1. OH adsorbed on a (110) molybdenum surface already carrying 2.3 ethylcyclopentadienyl ligands per square nanometer, 1.75 nm² cell: rev-vdW-DF2 (remark: this method missed its lab check on clean surfaces; the clean surface's cell may differ in width) change in adsorption energy relative to the clean surface (positive = weaker binding) 0.23 eV
2. OOH adsorbed on Rh(111) with an O precoverage of 11.9 nm⁻², 1.01 nm² cell: rev-vdW-DF2 (remark: this method missed its lab check on clean surfaces; the layer rearranges into a higher form than its reference, and a lower one may exist; an adsorbed state may be short-lived; a bond is so stretched that an adsorbate may be little more than its pieces; includes a transfer of charge that depends on the cell, and is probably overstated) change in adsorption energy relative to the clean surface (positive = weaker binding) 0.86 eV
3. SiH3N(CH3)2 on Si-precovered (8.8 nm⁻²), Si-terminated C54-TiSi2(111), 1.36 nm² cell: rev-vdW-DF2 (remark: this method missed its lab check on clean surfaces; an adsorbed state may be short-lived; it binds differently on the clean surface) change in adsorption energy relative to the clean surface (positive = weaker binding) 0.15 eV
4. OOH adsorbed on the (0001) surface of Ru precovered with 1.9 chd per nm², 1.59 nm² cell, chd: 1,3-cyclohexadiene: RPBE//rev-vdW-DF2 (remark: the same calculation in rev-vdW-DF2 missed its lab check on clean surfaces; an adsorbed state may be short-lived; a bond is so stretched that an adsorbate may be little more than its pieces; includes a transfer of charge that depends on the cell, and is probably overstated; the clean surface was searched harder than the layer; the clean surface's cell may differ in width) change in adsorption energy relative to the clean surface (positive = weaker binding) 0.16 eV